Simulation summary

reaction MoHCp(CO)3* → MoH(cyclo[CCHCHCHCH])(CO)3* + H* on Mo(110) precovered with 11.4 H per nm², periodic surface cell of 1.75 square nanometres | harmonic transition-state theory on RPBE//rev-vdW-DF2 (remark: it may split as it lands; the barrier may be far too high, as the path may not begin at the reactant's lowest pose; may be too fast, as any rise to the separated fragments isn't counted) | log10 of the rate constant of the forward reaction in s⁻¹ at 200 °C -5.2 | log10 of the rate constant of the forward reaction in s⁻¹ at 300 °C -2.0 | log10 of the rate constant of the forward reaction in s⁻¹ at 400 °C 0.2
reaction Ir(hfac)(CO)2* + O* → Ir(CO)2* + CF3C(O)2CHC(CF3)O* on Ir(100), hfac: hexafluoroacetylacetonate | harmonic transition-state theory on RPBE//rev-vdW-DF2 (remark: only an estimate, as no saddle converged) | lg(kf/s⁻¹) at 200 °C, site-normalised, unit coverages -4.3 | lg(kf/s⁻¹) at 300 °C, site-normalised, unit coverages -1.3 | lg(kf/s⁻¹) at 400 °C, site-normalised, unit coverages 0.8 | 300 °C reverse rate constant per site at unit coverages, log10(k/s⁻¹) -1.8
reaction Ru(hfac)2(CO)2* → Ru(hfac)(CO)2* + hfac* on Ru(0001) precovered with 5.0 O per nm², 1.59 nm² cell, hfac: hexafluoroacetylacetonate | harmonic transition-state theory on rev-vdW-DF2 (remark: this method missed its lab check on clean surfaces' barriers; the barrier may be too high, as the path starts above the reactants' lowest state; DFT didn't follow the whole path; may be too fast, as any rise to the separated fragments isn't counted) | log10 of the rate constant of the forward reaction in s⁻¹ at 200 °C 2.5 | log10 of the rate constant of the forward reaction in s⁻¹ at 300 °C 4.5 | log10 of the rate constant of the forward reaction in s⁻¹ at 400 °C 5.8
SiH3CH3* → SiH2CH3* + H* on Co/Si-terminated CoSi(100) with 6.8 preadsorbed CH3 per nm², periodic surface cell of 1.17 square nanometres | harmonic transition-state theory on r2SCAN+rVV10//rev-vdW-DF2 (remark: the same calculation in rev-vdW-DF2 missed its lab check on clean surfaces' barriers; the layer rearranges into a higher form than its reference, and a lower one may exist; the slab's lower magnetic state isn't used) | log10 of the rate constant of the forward reaction in s⁻¹ at 200 °C 11.7 | log10 of the rate constant of the forward reaction in s⁻¹ at 300 °C 12.1 | log10 of the rate constant of the forward reaction in s⁻¹ at 400 °C 12.4 | 300 °C reverse rate constant per site at unit coverages, log10(k/s⁻¹) 9.1
reaction NiCp(NO)* + H* → Ni(NO)* + CpH* on Al-terminated NiAl(100) | harmonic transition-state theory on rev-vdW-DF2 (remark: this method missed its lab check on barriers; an adsorbate's ring lies on the surface, and has nearly left its metal; only an estimate, as no saddle converged) | lg(kf/s⁻¹) at 200 °C, site-normalised, unit coverages -7.9 | lg(kf/s⁻¹) at 300 °C, site-normalised, unit coverages -4.2 | lg(kf/s⁻¹) at 400 °C, site-normalised, unit coverages -1.5
reaction Ni(iPr-dad)2* → Ni(CH3CH(CH3)NCHCHNC(CH3)CH3)(iPr-dad)* + H* on Ni/Si-terminated NiSi(111) precovered with 3.9 CH3 per nm², 1.54 nm² cell, iPr-dad: 1,4-diisopropyl-1,4-diazabutadiene | harmonic transition-state theory on rev-vdW-DF2 (remark: this method missed its lab check on clean surfaces' barriers; may be too fast, as any rise to the separated fragments isn't counted) | log10 of the rate constant of the forward reaction in s⁻¹ at 200 °C 5.9 | log10 of the rate constant of the forward reaction in s⁻¹ at 300 °C 6.9 | log10 of the rate constant of the forward reaction in s⁻¹ at 400 °C 7.6
the reaction CH2OH* → CHOH* + H* on Al/Cu-terminated θ-CuAl2(101) | harmonic transition-state theory on r2SCAN+rVV10//rev-vdW-DF2 (remark: the same calculation in rev-vdW-DF2 missed its lab check on barriers) | log10 of the rate constant of the forward reaction in s⁻¹ at 200 °C 0.2 | log10 of the rate constant of the forward reaction in s⁻¹ at 300 °C 2.4 | log10 of the rate constant of the forward reaction in s⁻¹ at 400 °C 3.9 | 300 °C reverse rate constant per site at unit coverages, log10(k/s⁻¹) 6.0
reaction Sc(acac)3* → Sc(acac)2* + acac* on Al/Sc-terminated Al3Sc(111) precovered with 15.3 Al per nm², 2.03 nm² cell, acac: acetylacetonate | harmonic transition-state theory on rev-vdW-DF2 (remark: this method missed its lab check on clean surfaces' barriers; the surface itself rearranges; an adsorbed state may be short-lived; the barrier may be far too high, as the path may not begin at the reactant's lowest pose; DFT didn't follow the whole path; may be too fast, as any rise to the separated fragments isn't counted) | log10 of the rate constant of the forward reaction in s⁻¹ at 200 °C 7.3 | log10 of the rate constant of the forward reaction in s⁻¹ at 300 °C 8.5 | log10 of the rate constant of the forward reaction in s⁻¹ at 400 °C 9.3
the reaction SiH4* → SiH3* + H* on Si-terminated CoSi2(111) precovered with 6.3 CH2CHCH2 per nm², 1.12 nm² cell | harmonic transition-state theory on rev-vdW-DF2 (remark: this method missed its lab check on clean surfaces' barriers; the surface itself rearranges; the barrier may be too high, as the path starts above the reactants' lowest state; the layer rearranges into a higher form than its reference, and a lower one may exist; the search may have missed a lower arrangement of the layer; the barrier may be too low, as DFT didn't follow the whole path) | log10 of the rate constant of the forward reaction in s⁻¹ at 200 °C -12.9 | log10 of the rate constant of the forward reaction in s⁻¹ at 300 °C -8.8 | log10 of the rate constant of the forward reaction in s⁻¹ at 400 °C -5.8
CCHCHCC* → CCHCHC* + C* on Rh(100) | harmonic transition-state theory on rev-vdW-DF2 (remark: this method missed its lab check on barriers) | log10 of the rate constant of the forward reaction in s⁻¹ at 200 °C 3.4 | log10 of the rate constant of the forward reaction in s⁻¹ at 300 °C 5.0 | log10 of the rate constant of the forward reaction in s⁻¹ at 400 °C 6.1 | 300 °C reverse rate constant per site at unit coverages, log10(k/s⁻¹) -4.1
surface reaction Hf(NH3)F2(ads) → Hf(NH2)(HF)F(ads) on HfN(100) with Hf/N termination | harmonic transition-state theory on optB88-vdW//rev-vdW-DF2 (remark: the same calculation in rev-vdW-DF2 missed its lab check on barriers; the path's real top is probably higher; probably too high; only an estimate, as no saddle converged) | log10 of the rate constant of the forward reaction in s⁻¹ at 200 °C -12.9 | log10 of the rate constant of the forward reaction in s⁻¹ at 300 °C -8.2 | log10 of the rate constant of the forward reaction in s⁻¹ at 400 °C -4.8 | log10 of the reverse rate coefficient in s⁻¹ at 300 °C 4.9
reaction cyclo[CH2CH2CH2CHCHCH]* → chd* + H* on Mo/Si-terminated tetragonal MoSi2(110), chd: 1,3-cyclohexadiene | harmonic transition-state theory on RPBE//rev-vdW-DF2 | log10 of the rate constant of the forward reaction in s⁻¹ at 200 °C 7.5 | log10 of the rate constant of the forward reaction in s⁻¹ at 300 °C 8.4 | log10 of the rate constant of the forward reaction in s⁻¹ at 400 °C 9.1 | 300 °C reverse rate constant per site at unit coverages, log10(k/s⁻¹) 7.9
splitting of surface-bound WOCl4 into adsorbed WOCl3 and one chlorine adatom on the silicon-terminated (112) face of tetragonal WSi2 precovered with 7.2 hydrogen atoms per square nanometer, periodic surface cell of 1.24 square nanometres | harmonic transition-state theory on rev-vdW-DF2 (remark: this method missed its lab check on clean surfaces' barriers; the layer rearranges into a higher form than its reference, and a lower one may exist; DFT didn't follow the whole path; may be too fast, as any rise to the separated fragments isn't counted) | log10 of the rate constant of the forward reaction in s⁻¹ at 200 °C 4.2 | log10 of the rate constant of the forward reaction in s⁻¹ at 300 °C 5.7 | log10 of the rate constant of the forward reaction in s⁻¹ at 400 °C 6.8
Si2H6* dissociation into SiH3SiH2* and H* on Si-terminated TaSi2(10-12) with 15.7 preadsorbed F atoms per nm², periodic surface cell of 1.53 square nanometres | harmonic transition-state theory on RPBE//rev-vdW-DF2 (remark: the surface itself rearranges; the layer rearranges into a lower form than its reference; it may split as it lands; the layer has a lower arrangement that the search missed; counts from the reactant's rearranged layer; the search may have missed a lower arrangement of the layer; may include a further rebuilding of the surface; the reactant is unbound in this method, so this means little) | log10 of the rate constant of the forward reaction in s⁻¹ at 200 °C 2.9 | log10 of the rate constant of the forward reaction in s⁻¹ at 300 °C 4.7 | log10 of the rate constant of the forward reaction in s⁻¹ at 400 °C 5.9
the reaction Hf(CH3O)(CH3)* → Hf(CH3O)* + CH3* on Si-terminated HfSi(210) (axes b < c < a) | harmonic transition-state theory on r2SCAN+rVV10//rev-vdW-DF2 (remark: the same calculation in rev-vdW-DF2 missed its lab check on barriers) | log10 of the rate constant of the forward reaction in s⁻¹ at 200 °C -5.4 | log10 of the rate constant of the forward reaction in s⁻¹ at 300 °C -2.2 | log10 of the rate constant of the forward reaction in s⁻¹ at 400 °C 0.0 | 300 °C reverse rate constant per site at unit coverages, log10(k/s⁻¹) 9.3
cleavage of Si2Cl6* to 2 SiCl3* on Si-terminated C54-TiSi2(111) at 8.8 CH3 nm⁻² precoverage, periodic surface cell of 1.36 square nanometres | harmonic transition-state theory on rev-vdW-DF2 (remark: this method missed its lab check on clean surfaces' barriers; the surface itself rearranges; the layer rearranges into a higher form than its reference, and a lower one may exist; may include a further rebuilding of the surface; only an estimate, as no saddle converged; may be too fast, as any rise to the separated fragments isn't counted) | log10 of the rate constant of the forward reaction in s⁻¹ at 200 °C -34.3 | log10 of the rate constant of the forward reaction in s⁻¹ at 300 °C -26.3 | log10 of the rate constant of the forward reaction in s⁻¹ at 400 °C -20.7 | log10 γ (reaction probability per gas-phase collision with the surface, no blocking by the layer, 300 °C) -39.9
the reaction Al(CH3)3* → Al(CH3)2* + CH3* on Al-terminated Al3Ta(110) precovered with 17.9 Ta per nm², 1.4 nm² cell | harmonic transition-state theory on r2SCAN+rVV10//rev-vdW-DF2 (remark: the same calculation in rev-vdW-DF2 missed its lab check on clean surfaces' barriers; an adsorbed state may be short-lived; it may split as it lands; no saddle, as the path falls straight to the products) | log10 of the rate constant of the forward reaction in s⁻¹ at 200 °C 10.6 | log10 of the rate constant of the forward reaction in s⁻¹ at 300 °C 11.0 | log10 of the rate constant of the forward reaction in s⁻¹ at 400 °C 11.3
reaction Al(dmap)I* → Al(dmap)* + I* on Al-terminated Ni2Al3(10-11), dmap: 1-dimethylamino-2-propoxide | harmonic transition-state theory on RPBE//rev-vdW-DF2 | log10 of the rate constant of the forward reaction in s⁻¹ at 200 °C 10.0 | log10 of the rate constant of the forward reaction in s⁻¹ at 300 °C 10.4 | log10 of the rate constant of the forward reaction in s⁻¹ at 400 °C 10.8 | 300 °C reverse rate constant per site at unit coverages, log10(k/s⁻¹) 8.0
Co(0001)-mediated cleavage SiH3N(C(CH3)(NCH(CH3)2))(CH(CH3)2)_ads → iPr-amd_ads + SiH3_ads, iPr-amd: N,N'-diisopropylacetamidinate | harmonic transition-state theory on rev-vdW-DF2 (remark: this method missed its lab check on barriers; a lower, chelated state may have been missed; the path may rise further; it probably has a faster way to split; only an estimate, as no saddle converged; further bonds break past the saddle) | log10 of the rate constant of the forward reaction in s⁻¹ at 200 °C 8.4 | log10 of the rate constant of the forward reaction in s⁻¹ at 300 °C 8.8 | log10 of the rate constant of the forward reaction in s⁻¹ at 400 °C 9.2
CHCC* → CCC* + H* on D0₂₃-ZrAl3(110), Al-terminated | harmonic transition-state theory on RPBE//rev-vdW-DF2 | log10 of the rate constant of the forward reaction in s⁻¹ at 200 °C 1.5 | log10 of the rate constant of the forward reaction in s⁻¹ at 300 °C 3.5 | log10 of the rate constant of the forward reaction in s⁻¹ at 400 °C 5.0 | 300 °C reverse rate constant per site at unit coverages, log10(k/s⁻¹) 1.8
Si2H6* dissociation into SiH3SiH2* and H* on Si-terminated Mo3Si(110) with 7.4 preadsorbed Br atoms per nm², periodic surface cell of 1.35 square nanometres | harmonic transition-state theory on optB88-vdW//rev-vdW-DF2 (remark: the same calculation in rev-vdW-DF2 missed its lab check on clean surfaces' barriers; the layer rearranges into a higher form than its reference, and a lower one may exist) | log10 of the rate constant of the forward reaction in s⁻¹ at 200 °C -0.4 | log10 of the rate constant of the forward reaction in s⁻¹ at 300 °C 1.6 | log10 of the rate constant of the forward reaction in s⁻¹ at 400 °C 3.0 | log10 γ (reaction probability per gas-phase collision with the surface, no blocking by the layer, 300 °C) -10.1
surface reaction HCl(a) → Cl(a) + H(a) over Si-terminated NbSi2(10-12) precovered by Cl at 9.1 per nm², periodic surface cell of 1.53 square nanometres | harmonic transition-state theory on optB88-vdW//rev-vdW-DF2 (remark: the same calculation in rev-vdW-DF2 missed its lab check on clean surfaces' barriers; the surface itself rearranges; the layer rearranges into a lower form than its reference; the layer has a lower arrangement that the search missed; counts from the reactant's rearranged layer; the search may have missed a lower arrangement of the layer; may include a further rebuilding of the surface) | log10 of the rate constant of the forward reaction in s⁻¹ at 200 °C 2.0 | log10 of the rate constant of the forward reaction in s⁻¹ at 300 °C 3.5 | log10 of the rate constant of the forward reaction in s⁻¹ at 400 °C 4.6
the reaction CH3C* → CH3* + C* on Si/Ti-terminated Ti5Si3(0001) | harmonic transition-state theory on rev-vdW-DF2 (remark: this method missed its lab check on barriers; the program warned about an electronic state; the barrier may be far too high, as the top wasn't joined to the reactant; no saddle, as the path falls straight to the products) | log10 of the rate constant of the forward reaction in s⁻¹ at 200 °C 3.3 | log10 of the rate constant of the forward reaction in s⁻¹ at 300 °C 4.8 | log10 of the rate constant of the forward reaction in s⁻¹ at 400 °C 5.9
reaction CuI* + Al* → AlI* + Cu* on Al/Cu-terminated η2-CuAl(001) (axes b < c < a) | harmonic transition-state theory on r2SCAN+rVV10//rev-vdW-DF2 (remark: the same calculation in rev-vdW-DF2 missed its lab check on barriers) | lg(kf/s⁻¹) at 200 °C, site-normalised, unit coverages 4.0 | lg(kf/s⁻¹) at 300 °C, site-normalised, unit coverages 5.5 | lg(kf/s⁻¹) at 400 °C, site-normalised, unit coverages 6.5 | 300 °C reverse rate constant per site at unit coverages, log10(k/s⁻¹) 10.5